- cubic Al2Cu in Fm-3m, at p = 20 GPa: LDA density of states N(E) averaged over approximately EF ± 0.2 eV 0.260 states/eV per atom, avg. Fermi velocity vF 11.59 10⁵ m/s
- trigonal Ga2Al2N3As in P3m1, +1.2% [0001]/[1-100] shear strain: PBE+D3(BJ) (remark: doubtful: the average over energy may be far from the value at the Fermi level itself, and can even change the other way) density of states N(E) averaged over approximately EF ± 0.2 eV 0.112 states/eV per atom